Calculated properties

Al3 Cu2 Sr1 (space group P6/mmm, No. 191) (constrained to the SrAg2Al3 lattice) was studied in r²SCAN, where its basal-plane resistivity due to electron-phonon scattering at room temperature equals 17.22 μΩ-cm, its c-axis resistivity due to electron-phonon scattering at room temperature equals 13.14 μΩ-cm, its electron-phonon coupling strength λ equals 0.378 and its electronic MFP λe (T = 300 K) equals 10.47 nm. Within r²SCAN, B2 C2 Lu1 (space group I4/mcm, No. 140) is found to have a basal-plane resistivity due to electron-phonon scattering at room temperature of 16.03 μΩ-cm, a c-axis resistivity due to electron-phonon scattering at room temperature of 18.56 μΩ-cm, an electron-phonon coupling strength λ of 0.600 and an electronic MFP λe (T = 300 K) of 8.741 nm. As2 La1 Ni2 (space group P-3m1, No. 164) was studied in PBEsol, where its basal-plane resistivity due to electron-phonon scattering at room temperature equals 22.43 μΩ-cm, its c-axis resistivity due to electron-phonon scattering at room temperature equals 24.38 μΩ-cm, its electron-phonon coupling strength λ equals 0.333 and its electronic MFP λe (T = 300 K) equals 6.767 nm. Ca2 Pd3 Zn1 (space group R-3m, No. 166) was studied in r²SCAN, where its basal-plane resistivity due to electron-phonon scattering at room temperature equals 12.20 μΩ-cm, its c-axis resistivity due to electron-phonon scattering at room temperature equals 7.300 μΩ-cm, its electron-phonon coupling strength λ equals 0.168 and its electronic MFP λe (T = 300 K) equals 19.36 nm. Within r²SCAN, C3 Hf2 Ti1 (space group I4/mmm, No. 139) (constrained to the Hf2ZrC3 lattice) is found to have a basal-plane resistivity due to electron-phonon scattering at room temperature of 36.18 μΩ-cm, a c-axis resistivity due to electron-phonon scattering at room temperature of 32.36 μΩ-cm, an electron-phonon coupling strength λ of 0.369 and an electronic MFP λe (T = 300 K) of 9.587 nm. Within r²SCAN, TiNbP2 (space group R3m) is found to have a basal-plane resistivity due to electron-phonon scattering at room temperature of 38.08 μΩ-cm, a c-axis resistivity due to electron-phonon scattering at room temperature of 30.62 μΩ-cm, an electron-phonon coupling strength λ of 0.529 and an electronic MFP λe (T = 300 K) of 4.080 nm. Mo7 Ti1 (space group P4/mmm, No. 123) was studied in r²SCAN, where its basal-plane resistivity due to electron-phonon scattering at room temperature equals 6.532 μΩ-cm, its c-axis resistivity due to electron-phonon scattering at room temperature equals 6.945 μΩ-cm, its electron-phonon coupling strength λ equals 0.282 and its electronic MFP λe (T = 300 K) equals 14.50 nm. Ti3 W1 Zn2 (space group P4/mmm, No. 123) was studied in PBEsol, where its basal-plane resistivity due to electron-phonon scattering at room temperature equals 28.27 μΩ-cm, its c-axis resistivity due to electron-phonon scattering at room temperature equals 82.42 μΩ-cm, its electron-phonon coupling strength λ equals 0.400 and its electronic MFP λe (T = 300 K) equals 3.817 nm. Ca1 P1 Ru2 Si1 (space group I4mm, No. 107) (constrained to the SrRu2SiP lattice) was studied in PBEsol, where its basal-plane resistivity due to electron-phonon scattering at room temperature equals 25.50 μΩ-cm, its c-axis resistivity due to electron-phonon scattering at room temperature equals 25.46 μΩ-cm, its electron-phonon coupling strength λ equals 0.365 and its electronic MFP λe (T = 300 K) equals 6.110 nm. Nb1 Ni1 Si1 (space group P-62m, No. 189) was studied in r²SCAN, where its basal-plane resistivity due to electron-phonon scattering at room temperature equals 190.2 μΩ-cm, its c-axis resistivity due to electron-phonon scattering at room temperature equals 70.64 μΩ-cm, its electron-phonon coupling strength λ equals 0.652 and its electronic MFP λe (T = 300 K) equals 2.261 nm. Within r²SCAN, Ge2 Mo3 Si1 Ta3 (space group P-62m, No. 189) is found to have a basal-plane resistivity due to electron-phonon scattering at room temperature of 81.04 μΩ-cm, a c-axis resistivity due to electron-phonon scattering at room temperature of 35.82 μΩ-cm, an electron-phonon coupling strength λ of 0.313 and an electronic MFP λe (T = 300 K) of 5.273 nm. ordered Nb2CSi0.5Sn0.5 (space group P-6m2, No. 187) (constrained to the Hf4C2SiSn lattice) was studied in PBEsol, where its basal-plane resistivity due to electron-phonon scattering at room temperature equals 23.39 μΩ-cm, its c-axis resistivity due to electron-phonon scattering at room temperature equals 89.09 μΩ-cm, its electron-phonon coupling strength λ equals 0.604 and its electronic MFP λe (T = 300 K) equals 4.547 nm.